Calculated properties

Within PBEsol, the neutral copper vacancy (site 4 of 6) in Cu<sub>9</sub>Al<sub>4</sub> (P-43m, no. 215) (52 atoms/cell) is found to have a DOS within ~0.4 eV of E<sub>F</sub> of 0.212 states/eV per atom.

Within LDA, the (10-10) face of diindium sulfide (P31m, no. 157) (5.7 Å thick) is found to have an electron affinity of 3.8 eV.

Within LAK, Cd4ZnS5 (I-4) is found to have a calculated largest E<sub>g</sub> near the Fermi energy of 2.061 eV and a calculated HOMO-LUMO gap of 2.061 eV.

The (100) face of Ag<sub>2</sub>CuInSe<sub>4</sub> (I-42m, no. 121) (14.2 Å thick) was studied in optB88-vdW, where its calculated band gap equals 0.0 eV.